formula & space group & functional & computed largest eigenvalue gap in the neighborhood of the Fermi level [eV] & computed HOMO-LUMO gap [eV] \\
\hline
KNbCl6 & P21 & PBE & 2.133 & 2.133 \\
WMoSeTe₃ & P3m1 & PBE & 0.642 & 0.642 \\